PBEsol on r²SCAN geometries predicts that the model's only Hf atom bonded to five O and two Pt in the monoclinic HfO2(010) in a stack of monoclinic HfO2(010) between Pt(111) electrodes (remark: atoms' shifts narrowly missed their lab check; one small model of the interface; the shift's zero is unsure by a few tenths of an eV; the frozen core made Hf's shifts 21% too large in test molecules) has an initial-state Hf 4f binding-energy shift (relative to the mean line 3 to 5.5 Å from the metal in the monoclinic HfO2(010)) of 0.46 eV.